Computed values

Si5N2S3Cl10 (space group P1) by r2SCAN+D4 → ΔE_f -1.2 eV per atom
Ag₃Mg₂ (space group P2/m) by r2SCAN → mass density 6.87 g/cm³, signed distance to the hull of all other phases (positive above) 38 meV atom⁻¹, energy of cohesion 2.55 eV per atom, density of states at the Fermi energy 0.28 per eV per atom
BaLa2CuO5 (space group P4/mbm) by r2SCAN → ΔE_f -2.9 eV per atom
B₃CaSi (space group Cmmm) by r2SCAN → calculated energy band gap 0.0 eV
AcBaHfO₆Sc (space group P2₁) by r2SCAN → magnetization M 0.0 μB per atom
magnesium iodate (space group P2₁) by HSE06 → calculated energy band gap 5.0 eV
CuRbTe₃Th (space group Cmcm), gap: HSE06, wavelength: 589, thickness: 500 by r2SCAN+rVV10 with independent particles and HSE06's gap, at long wavelengths → independent-particle refractive index in the long-wavelength limit 2.68, static birefringence Δn (IPA) 0.272
Ba₉Ni (space group R3m) by r2SCAN → ΔE_f 0.0 eV per atom
InScTe₄Tl₂ (space group I4̄2m) by r2SCAN+rVV10 → magnetization M 0.0 μB per atom
As₃KMn₂Zn₂ (space group P4mm) by HSE06 → ΔE_f -0.5 eV per atom
K2Sn2S5 (space group C2/c) by HSE06 → calculated smallest direct gap 2.58 eV
iron antimonate (space group Cm) by r2SCAN → mean atomic volume 11 Å^3/atom
Pb2PtI6 (space group P-1) by r2SCAN+rVV10 → mass density 6.57 g/cm³, signed distance to the hull of all other phases (positive above) 24 meV atom⁻¹, energy of cohesion 2.86 eV per atom
Mg3CrS4 (space group I4/mcm) by r2SCANh → calculated energy band gap 0.3 eV
stannite Cu₂SiTe₄Zn by HSEsol → calculated smallest direct gap 1.18 eV, mass density 5.84 g/cm³, signed distance to the hull of all other phases (positive above) -8 meV atom⁻¹ [experimental value: band gap 1.47 eV (tetragonal), density 5.77 g/cm³ (stannite, 300 K, X-ray)]
F₆TiZr (space group R3̄) by r2SCAN+rVV10 → largest local moment 1.28 Bohr magnetons, magnetisation μ_0M 0.18 T, FM stabilisation energy against the most favourable competing order 22 meV per magnetic atom
B₂FO₅TiTl (space group Cc) by r2SCAN → mean atomic volume 13 Å^3/atom
lead iodide (space group C2/m) by PBE → ΔE_f -0.6 eV per atom [experimental value: PbI2 (CdI2 type, P-3m1): formation enthalpy -41.85 kcal/mol, or -0.6049 eV/atom (298 K)]
HInLu₂ (space group I4̄m2) by r2SCAN → K_0 70 GPa
Os₄Ta₂W₃ (space group Cmcm), without spin polarization by r2SCAN → mean atomic volume 16 Å^3/atom
K2CdGeO4 (space group I-4) by r2SCAN → mass density 4.10 g/cm³, signed distance to the hull of all other phases (positive above) 1 meV atom⁻¹, energy of cohesion 4.01 eV per atom
F₈HfMn (space group C2/c) by r2SCAN+rVV10 → mass density 5.46 g/cm³, signed distance to the hull of all other phases (positive above) 41 meV atom⁻¹, energy of cohesion 5.04 eV per atom
As₂CsTc₂ (space group I4/mmm) by r2SCAN → ΔE_f -0.4 eV per atom
Lu2O2Se (space group I4/mmm) by r2SCAN → mean atomic volume 17 Å^3/atom